DFT results

Compound & Symmetry & Method & Remark & Result \\
\hline
CuMgVO$_{4}$ & Cmcm & r²SCAN+U & - & bulk modulus 126 GPa \\
fcc Pr & Fm-3m & r²SCAN+rVV10 & 4f moments left out & net moment 0.00 μB per atom \\